First-principles data

clean C54-TiSi2(001), N atom (in C6H18HfN3; bonded to 2 C and Hf) of reacted HfCp(NMe2)3 (split into C6H18HfN3 (on Si and Ti) and C5H5 (on Ti)), surface coverage 0.64 nm⁻² | RPBE ΔSCF on r²SCAN+rVV10 geometries (remark: its lab check passed, but had no case like this; the thin slab distorts; the surface is metastable, as it has a lower form; other products may be lower; the hole is probably overscreened in this small cell; a charge-transfer final state, so the main line may lie higher) | core-level N 1s binding energy (from the Fermi level, calibrated to one measured line): 398.14 eV
bare Cu(100), N atom (in N2; bonded to N) of reacted N2O (split into N2 (on Cu) and O (on Cu)), coverage 0.99 per nm² | r²SCAN ΔSCF on r²SCAN+rVV10 geometries (remark: other products may be lower) | core-level N 1s binding energy (from the Fermi level, calibrated to one measured line): 399.66 eV
OH-terminated m-HfO2(001) (7.6 bridging OH nm⁻²), N atom (bonded to H and 2 C, and to Hf of the surface) of intact adsorbed HNMe2, surface coverage 0.95 nm⁻² | PBEsol ΔSCF on r²SCAN+rVV10 geometries (remark: its lab check passed, but had no case like this) | core-level N 1s binding energy (from the vacuum level of the adsorbate-free surface, calibrated to one measured line): 404.96 eV
am-InGaZnO4 with a surface OH concentration of 6.9 per nm², N atom (in C12H29N3Ta; bonded to C and Ta) of the adsorbed product of the step O-H* + Ta(NtBu)(NEt2)3 → O-Ta(NtBu)(NEt2)2* + HNEt2, surface coverage 0.86 nm⁻² | PBEsol ΔSCF on r²SCAN+rVV10 geometries (remark: its lab check passed, but had no case like this; one small patch, and a learned potential made the glass; the surface is metastable, as it has a lower form; the product may have lower forms) | core-level N 1s binding energy (from the vacuum level of the adsorbate-free surface, calibrated to one measured line): 401.23 eV